Q: What does GGA-PBEsol give for ZrWC₂ (#187)?
A: The computed band gap Eg is 0.00 eV.

Task: estimate the r2SCAN+rVV10 result for ordered MoS₀.₂₅SeTe₀.₇₅ (#156) (+2% biaxial strain in the (0001) plane).
Answer: mean atomic volume 22.7 Å³ per atom

Q: What does rev-vdW-DF2 give for MnCoPtNi (#47)?
A: The DOS within ~0.2 eV of EF is 1.125 states/eV per atom, the spin polarization around the Fermi energy is 33.87 % and the largest local magnetic moment (spin contribution) is 2.831 μB.

Task: estimate the GGA-PBE result for InGa₂Sb₃ (#44) (remark: without LO-TO splitting).
Answer: maximum zone-center phonon frequency (no LO-TO splitting) 202 cm-1